First-principles data

DFT-LDA run on Mo₂ZrSe₅Te (P3m1, trigonal) (remark: doubtful: it includes the strain energy of another functional's geometry) finished: formation energy per atom = -0.66 eV atom⁻¹
DFT-LDA run on TlPS₃ (Immm, orthorhombic) (remark: doubtful: it relaxed to a cell whose proportions differ from the given one's by over 8%) finished: formation energy per atom = -0.38 eV atom⁻¹
DFT-LDA run on Zr₂PdSi₂ (Immm, orthorhombic) (remark: doubtful: it includes the strain energy of another functional's geometry) finished: formation energy per atom = -1.00 eV atom⁻¹
MS1 run on Al₇PAs₂Sb₄ (R3m, rhombohedral) (remark: doubtful: it includes the strain energy of another functional's geometry) finished: formation energy per atom = -0.36 eV atom⁻¹